Simulation summary

We ran the study of a defect (r2SCAN, against HSE06's band edges) on a Zr dopant on a Mo site in monoclinic Ba1 Mo3 O10 (P21/c) and found that its defect's formation energy in mid-gap, under the growth that favours it is 3.52 eV.

When the (013) surface plane of triclinic Co1 Fe9 Mn3 (P1) is calculated with r2SCAN, the surface energy is 2.35 J/m².

We ran the study of a defect (r2SCAN+rVV10, against HSE06's band edges) on Ga on C's site in C6H4B2N2SeCl6 (C2/c) and found that its defect's formation energy in mid-gap, under the growth that favours it is 6.25 eV.

We ran r2SCAN on a neutral Cr vacancy in YCrO3 (Pnma) and found that its change of the net moment by a vacancy is 0.10 μB.

When miassite (Rh17S15) is calculated with r2SCAN, the shear modulus is 78 GPa and the Young's modulus is 202 GPa.

We ran HSE06 on BaZr2O5 (Pnma) and found that its least vertical distance from the electrons' band to the next, near its edge, in HSE06, up to 5 eV is 0.00 eV.

When monoclinic As24 Mo1 Sb7 Te48 (Cm) is calculated with r2SCAN+rVV10, the bulk modulus is 23 GPa.

We ran r2SCAN on triclinic Bi1 Ca1 O6 Sr1 Y1 (P-1) and found that its net magnetic moment is 0.00 μB per atom.

We ran r2SCAN+rVV10 on monoclinic Ag2 Te3 Zr1 (C2/m) and found that its volume is 27.8 Å³ per atom.

When monoclinic Ga16 Mg1 Pb7 Se16 Te16 (C2) is calculated with HSEsol, the volume is 28.5 Å³ per atom.

When the (01-12) surface of Sn2NbSb(PO4)6 (R3) is calculated with r2SCAN (remark: may be polar), the surface energy is 1.06 J/m².

When the (121) surface of BaMn4O8 (I4/m) is calculated with r2SCAN, the surface energy is 0.66 J/m².